DFT results

* rock-salt-structured CaO with Ca-site Zn substitution (1 in 16 f.u.), at equilibrium lattice parameters: DFT-LDA (remark: not checked against measurements) formation energy from 0.937 CaO (rock salt) + 0.063 ZnO (wurtzite) 44.0 meV per formula unit